DFT results

According to LAK on r2SCAN geometries, a Ga atom (bonded to 5 O at 1.87 to 2.02 Å) in a-In-Ga-O (cation ratio In:Ga = 2:1) (defect-free, quenched sample 8) (remark: such values missed their lab check; a learned potential made the glass) has a ⁷¹Ga quadrupolar coupling constant C_Q of -10.8 MHz. According to r2SCAN with semicore states, a Ga atom (bonded to 5 O at 1.82 to 2.10 Å) in a-Ga-Zn-O (cation ratio Ga:Zn = 2:1) (defect-free, quenched sample 3) (remark: such values missed their lab check; a learned potential made the glass; the sign means little, as η is near 1) has a ⁷¹Ga quadrupolar coupling constant C_Q of 17.0 MHz. At the HSE06 on r2SCAN geometries level, a Ga atom (with a share of the trapped electrons; neighbours O at 1.87, 2.08 and 2.11 Å; nearest metal In at 2.96 Å; 3.32 Å from the defect) at an O vacancy holding one H (charge -1; as H on metal; the missing O was bonded to 3 In and 1 Ga; nearest metals Ga at 1.9 Å, In at 2.4 Å, In at 2.6 Å, In at 2.7 Å and In at 3.1 Å) in a-In-Ga-O (cation ratio In:Ga = 1:1) (remark: such values missed their lab check; a learned potential made the glass; it may ionize in a larger cell; metals trap two of the electrons, and in HSE06 such forms are almost never as stable as charge +1; includes a lasting rearrangement of the glass) shows a ⁷¹Ga quadrupolar coupling constant C_Q of -30.9 MHz and a ηQ of 0.68. At the LAK on r2SCAN geometries level, a Ga atom (bonded to 4 O; 3.37 Å from the defect) at an O vacancy (charge +2; the missing O was bonded to 2 Ga and 1 Zn; nearest metals Ga at 2.0 Å, Ga at 2.1 Å, Zn at 2.5 Å, Ga at 3.3 Å and Ga at 3.4 Å) in a-Ga-Zn-O (cation ratio Ga:Zn = 1:1) (remark: such values missed their lab check; a learned potential made the glass; the sign means little, as η is near 1) shows a ⁷¹Ga quadrupolar coupling constant C_Q of 12.3 MHz. According to LAK on r2SCAN geometries, a Ga atom (with a share of the trapped electrons; neighbours O at 1.92, 1.98 and 2.09 Å; nearest metal Zn at 2.47 Å; 3.84 Å from the defect) at interstitial H (charge -1; as a hydroxyl; nearest metals Ga at 2.5 Å, Zn at 2.6 Å, Ga at 2.7 Å, Zn at 2.8 Å and Ga at 3.0 Å) in a-Ga-Zn-O (cation ratio Ga:Zn = 5:1) (remark: such values missed their lab check; a learned potential made the glass; metals trap two of the electrons) has a ⁷¹Ga quadrupolar coupling constant C_Q of -35.1 MHz and a ηQ of 0.64. According to LAK on r2SCAN geometries, a Ga atom (bonded to 4 O at 1.82 to 1.85 Å) in amorphous 1:4:1 indium-gallium-zinc oxide (defect-free, quenched sample 8) (remark: such values missed their lab check; a learned potential made the glass) has a ⁷¹Ga quadrupolar coupling constant C_Q of 11.3 MHz. At the LAK on r2SCAN geometries level, a Ga atom (bonded to 4 O; 3.03 Å from the defect) at an O vacancy with one H 4.4 Å away (charge +1; as H on metal; the missing O was bonded to 2 Ga and 1 Zn; the metals nearest to the vacant site are Ga at 1.8 Å, Ga at 2.0 Å, Zn at 2.7 Å, Zn at 2.9 Å and Zn at 3.2 Å) in amorphous phase of InGaZnO4 (3 K/ps quench) (remark: such values missed their lab check; a learned potential made the glass) shows a ⁷¹Ga quadrupolar coupling constant C_Q of -19.8 MHz. At the HSE06 on r2SCAN geometries level, a Ga atom (bonded to 4 O; 3.99 Å from the defect) at interstitial H (charge +1; as a hydroxyl; nearest metals Zn at 2.3 Å, Zn at 2.4 Å, Ga at 2.4 Å, Ga at 2.5 Å and In at 3.0 Å) in amorphous 2:3:1 indium-gallium-zinc oxide (remark: such values missed their lab check; a learned potential made the glass) shows a ⁷¹Ga quadrupolar coupling constant C_Q of -12.4 MHz. According to HSE06 on r2SCAN geometries, a Ga atom (bonded to 4 O; 3.13 Å from the defect) at interstitial H (charge +1; as a hydroxyl; nearest metals Zn at 2.3 Å, Ga at 2.3 Å, Zn at 2.8 Å, Ga at 2.9 Å and Ga at 3.0 Å) in amorphous 1:3:2 indium-gallium-zinc oxide (remark: such values missed their lab check; a learned potential made the glass; includes a lasting rearrangement of the glass) has a ⁷¹Ga quadrupolar coupling constant C_Q of 25.4 MHz. At the LAK on r2SCAN geometries level, a Ga atom (bonded to 4 O; 3.09 Å from the defect) at an O vacancy (charge +2; the missing O was bonded to 3 Ga; nearest metals Ga at 2.3 Å, Ga at 2.3 Å, Ga at 2.5 Å, Ga at 3.1 Å and Ga at 3.1 Å) in Ga2O3 with an amorphous structure (remark: such values missed their lab check; a learned potential made the glass) shows a ⁷¹Ga quadrupolar coupling constant C_Q of 12.9 MHz. According to LAK on r2SCAN geometries, a Ga atom (bonded to 5 O at 1.83 to 2.09 Å) in amorphous 2:1:2 indium-gallium-zinc oxide (defect-free, quenched sample 7) (remark: such values missed their lab check; a learned potential made the glass) has a ⁷¹Ga quadrupolar coupling constant C_Q of -18.8 MHz. At the DFT-r2SCAN level, a Ga atom (bonded to 4 O; to 5 O without the defect; 3.92 Å from the defect) at an O vacancy (charge 0; the missing O was bonded to 2 In and 2 Zn; nearest metals In at 1.6 Å, In at 1.8 Å, Zn at 2.3 Å, Zn at 2.5 Å and Zn at 3.2 Å) in amorphous 3:1:1 indium-gallium-zinc oxide (remark: such values missed their lab check; a learned potential made the glass; includes a lasting rearrangement of the glass) shows a ⁷¹Ga quadrupolar coupling constant C_Q of -13.2 MHz and a ηQ of 0.86.